Computed values

- low-temperature orthorhombic lanthanum cuprate, double counting: following, kelvin: 600: PBEsol+DMFT at 600 K, paramagnetic largest persistent on-site moment along one axis in the paramagnetic DMFT solution 0.80 μB, max. local √⟨m_z²⟩ (DMFT) 0.92 μB
- Ga2V2S5 (R3m), double counting: following, kelvin: 600: r²SCAN+DMFT at 600 K, paramagnetic largest persistent on-site moment along one axis in the paramagnetic DMFT solution 2.84 μB
- AlMo2(BO3)3 (C2/c), double counting: following, bands: r2scan, kelvin: 600: r²SCAN+DMFT at 600 K, paramagnetic largest persistent on-site moment along one axis in the paramagnetic DMFT solution 2.85 μB
- KTi(CN2)2 (R-3m), double counting: fixed, bands: r2scan, kelvin: 600: r²SCAN+DMFT at 600 K with a fixed double counting, paramagnetic largest persistent on-site moment along one axis in the paramagnetic DMFT solution 0.95 μB, max. local √⟨m_z²⟩ (DMFT) 1.45 μB